Q: What does PBE give for hexagonal YAuH<sub>2</sub> [P-6m2, hexagonal]?
A: The volume is 13 Å³ per atom.

Q: What does r2SCAN+rVV10 give for tetragonal NaSbSe<sub>2</sub> [P4<sub>1</sub>2<sub>1</sub>2, tetragonal]?
A: The density is 4.84 g/cm³, the energy above competing phases is -50 meV/atom and the cohesive energy is 3.08 eV/atom.
In the lab, NaSbSe2 (β, NaCl type, high-temperature modification, Fm-3m) shows a density of 4.68 g/cm³ (directly measured, not X-ray density).

Task: estimate the r2SCAN result for orthorhombic Na<sub>2</sub>UO<sub>4</sub> (sodium monouranate) [Pbam, orthorhombic].
Answer: energy of formation -2.8 eV per atom
Experimentally, it has a formation enthalpy of -452.5 kcal/mol (α, 298 K).

Q: What does r2SCAN+rVV10 give for CsCuZn2Se3 [Ama2]?
A: The net moment is 0.0 μB per atom.

Q: What does r2SCAN give for Cu3Tc4O12 [Im-3] (no spin)?
A: The energy of formation is -1.3 eV per atom.

Task: estimate the r2SCAN result for monoclinic RbTi(SO<sub>4</sub>)<sub>2</sub> [C2/m, monoclinic].
Answer: volume 16 Å³ per atom

Q: What does r2SCAN give for cubic TlPF<sub>6</sub> (thallium(I) hexafluorophosphate) [Pa-3, cubic]?
A: The energy of formation is -2.7 eV per atom.

Q: What does r2SCAN give for tetragonal Ca<sub>3</sub>La<sub>3</sub>Sb<sub>4</sub> [P4/nmm, tetragonal]?
A: The volume is 33 Å³ per atom.